Calculated properties

According to r2SCAN+SOC, a substitutional bismuth impurity at the germanium site (Bi(Ge)) in AlGeTa₄ (space group I422, No. 97) (1 of 4 replaced) has a mean density of states in a window of roughly ±0.4 eV centred on EF of 0.541 states/eV per atom. At the DFT (PBEsol) level, CaSn₁₀Sr₅ (space group Amm2, No. 38) shows a mean density of states in a window of roughly ±0.4 eV centred on EF of 0.401 states/eV per atom, an isotropic shear modulus μ (Hill approximation) of 21.63 GPa, a Young's modulus (Voigt–Reuss–Hill average) of 54.38 GPa, a highest Gamma-point phonon wavenumber of the calculated cell of 169.6 cm-1, an energy of mixing ΔE_mix (reference states: Sr₃Sn₅ and Ca₃Sn₅, both in space group Cmcm) of 0.138 meV per atom and a νH of 0.257. According to r2SCAN meta-GGA, FeHf₆Se₂ (space group P31m, No. 157) has a mean density of states in a window of roughly ±0.4 eV centred on EF of 0.610 states/eV per atom. According to r2SCAN meta-GGA, a substitutional palladium impurity at the cobalt site (Pd(Co)) in Co₂GeZn (space group P4/mmm, No. 123) (1 of 16 replaced) (remark: doubtful: the cells may be in different spin or electronic states, so their differences needn't come from the stated change) has a mean density of states in a window of roughly ±0.4 eV centred on EF of 0.484 states/eV per atom. According to r2SCAN meta-GGA, NbTa₈ (space group I4/mmm, No. 139) has a mean density of states in a window of roughly ±0.4 eV centred on EF of 1.287 states/eV per atom. At the DFT-LDA level, SbTeY₂ (space group R3̄m, No. 166) shows a mean density of states in a window of roughly ±0.4 eV centred on EF of 0.410 states/eV per atom. According to r2SCAN meta-GGA, a neutral magnesium vacancy (V(Mg)) (next to 6 Mg, 2 Y and 4 Zn) in Mg₇YZn₅ (space group Cm, No. 8) (26-site supercell) has a mean density of states in a window of roughly ±0.4 eV centred on EF of 0.369 states/eV per atom. According to HSE06 hybrid DFT, a neutral zirconium vacancy (V(Zr)) (site 1 of 2) in C₂HfZr (space group P3̄m1, No. 164) (36-site supercell) has a mean density of states in a window of roughly ±0.4 eV centred on EF of 0.240 states/eV per atom. At the HISS level, a substitutional gallium impurity at the zinc site (Ga(Zn)) (next to 3 Pd) in Ba₄CuPdZn₂ (space group P6̄m2, No. 187) (1 of 8 replaced) shows a mean density of states in a window of roughly ±0.4 eV centred on EF of 0.733 states/eV per atom. According to vdW-DF-C09, Ba₂FeO₆Ru (space group Fm3̄m, No. 225) (remark: not the ground state) has a mean density of states in a window of roughly ±0.4 eV centred on EF of 0.571 states/eV per atom, an electron spin polarization in an energy window around EF of 40.94 % and a largest local spin magnetic moment μ_spin of 3.522 μB. According to r2SCAN meta-GGA, a substitutional zinc impurity at the palladium site (Zn(Pd)) (site 4 of 5) in CuMnPd₁₄ (space group P4/mmm, No. 123) (1 of 28 replaced) has a mean density of states in a window of roughly ±0.4 eV centred on EF of 1.101 states/eV per atom, an electron spin polarization in an energy window around EF of -10.77 % and a largest local spin magnetic moment μ_spin of 4.227 μB. According to r2SCAN-L, CoMnV₆ (space group P4/mmm, No. 123) has a mean density of states in a window of roughly ±0.4 eV centred on EF of 0.899 states/eV per atom. According to r2SCAN meta-GGA, Hf₃O₄TiZr₄ (space group P3m1, No. 156) has a mean density of states in a window of roughly ±0.4 eV centred on EF of 0.296 states/eV per atom, an isotropic shear modulus μ (Hill approximation) of 106.0 GPa, a Young's modulus (Voigt–Reuss–Hill average) of 265.6 GPa, an elastic modulus C11 of 325.1 GPa, an elastic modulus C12 of 95.73 GPa and an elastic modulus C13 of 115.2 GPa. At the HLE17 level, a substitutional silver impurity at the platinum site (Ag(Pt)) in PtRhSr₆ (space group P3̄1c, No. 163) (1 of 4 replaced) shows a mean density of states in a window of roughly ±0.4 eV centred on EF of 0.675 states/eV per atom. According to r2SCAN meta-GGA, Pd3Sb2S2 (space group I213) has a mean density of states in a window of roughly ±0.4 eV centred on EF of 0.268 states/eV per atom. According to HSE06 hybrid DFT, NSZr₄ (space group I4₁md, No. 109) has a mean density of states in a window of roughly ±0.4 eV centred on EF of 0.416 states/eV per atom.